Calculated properties

Compound & Space group & System & Functional & Remark & Result \\
\hline
beta-Nb2N & P-31m & - & r2SCAN & - & electrons per atom (filled shells, Nb 4d) 3.9; band centre from the Fermi level (filled shells, Nb 4d) -2.94 eV; electrons per atom (filled shells, N 2p) 4.0; band centre from the Fermi level (filled shells, N 2p) -6.24 eV \\
CaFeO$_{14}$P$_{4}$V & P1, no. 1 & - & r2SCAN+U & - & elastic constant (C11) 130 GPa; elastic constant (C12) 39.0 GPa; elastic constant (C13) 36.9 GPa; elastic constant (C22) 113 GPa; elastic constant (C23) 52.9 GPa; elastic constant (C33) 106 GPa \\
BiGe$_{2}$Pd$_{9}$ & P4/mmm, no. 123 & - & r2SCAN & - & computed band gap with spin-orbit coupling 0.00 eV \\
CrNi$_{2}$O$_{24}$P$_{6}$V$_{3}$ & P1, no. 1 & - & r2SCAN+U & - & electron density of states mass 7.8 m_e; effective density of conduction states at 300 K 5.5e+20 per cm³; distance to the next conduction band of its spin 0.03 eV; distance to the conduction bottom of the other spin 0.98 eV; hole mass 11 m_e; hole density of states mass 7.9 m_e \\
holmium iridium germanide (Ho$_{3}$Ir$_{2}$Ge$_{3}$) & Cmcm, no. 63 & - & r2SCAN & - & interband ε2 (3 eV) 14; interband ε2 (5 eV) 9.2 \\
Ti$_{4}$IrAg intermetallic & P4/mmm, no. 123 & - & r2SCAN & metallic, and in good metals electrons carry most of the heat & electronic thermal conductivity by Wiedemann Franz at 300 K 28 W/(m K); bulk over shear modulus 2.02; longitudinal sound speed 5.43 km/s; transverse sound speed 2.96 km/s; mean sound speed 3.30 km/s; Debye temperature 388 K; minimum lattice thermal conductivity 0.98 W/(m K) \\
barium copper germanide (BaCuGe) & P$\bar{6}$m2, no. 187 & - & r2SCAN & - & electrons per atom (filled shells, Ba 5p) 6.0; band centre from the Fermi level (filled shells, Ba 5p) -13.33 eV; electrons per atom (filled shells, Cu 3d) 9.7; band centre from the Fermi level (filled shells, Cu 3d) -2.76 eV; electrons per atom (filled shells, Ge 4s) 1.7; band centre from the Fermi level (filled shells, Ge 4s) -7.89 eV \\
Cr$_{2}$GdK$_{2}$O$_{8}$Rb & C2, no. 5 & Mössbauer signal from 155Gd nuclei & r2SCAN & - & isomer shift against a source in SmPd3 (Gd) 0.50 mm/s; quadrupole coupling (Gd) -0.83 mm/s; field gradient Vzz (Gd) -1.89 ×10²¹ V/m²; field gradient's asymmetry (Gd) 0.89 \\
Zr$_{4}$ReZn$_{3}$ intermetallic & P4/mmm, no. 123 & - & r2SCAN & - & field gradient Vzz (Re) 9.42 ×10²¹ V/m²; field gradient's asymmetry (Re) 0.00; quadrupole coupling size (Re) 442 MHz; highest NQR line (Re) 133 MHz \\
LaMgPd$_{2}$Ga$_{2}$ intermetallic & P$\bar{3}$m1, no. 164 & - & r2SCAN & - & volume 19.8 Å³/atom \\
Ba$_{3}$SrZn$_{4}$ intermetallic & P4/mmm, no. 123 & - & r2SCAN & - & interband ε2 (3 eV) 3.2; interband ε2 (5 eV) 3.0 \\
ClF$_{5}$NRe & P2$_{1}$/m, no. 11 & - & r2SCAN+rVV10 & - & electron mass (along b) 19 m_e \\